First-principles data

Q: What does r2SCAN+D3(BJ) give for Sr2GeO4 [P21/m, monoclinic]?
A: The total energy with respect to the P21/c structure is 75.55 meV/atom.

Q: What does PET-OMat-S (machine-learned potential) give for cubic ZrO2 [Fm-3m, cubic]?
A: The total energy with respect to the P21/c structure is 69.53 meV/atom.